| Compound | Case | Theory | Remark | Infrared intensity (per cell, field normal to the surface) [km/mol] |
|---|---|---|---|---|
| Q³ α-cristobalite SiO2(101) surface (4.9 SiOH nm⁻²) | band of the bend of NH bonded to Hf and N (mixed with the rock of CH3 bonded to N; the higher in wavenumber of 2 such; one mode per cell) at the reacting site after the step O-HfCl3* + Me2NNH2 → O-HfCl2(NHNMe2)* + HCl (earlier: HfCl4 binds at O-H and loses Cl as HCl), 1.6 nm² cell | GGA-PBEsol | not checked against measurements; the product may have lower forms | 0.4 |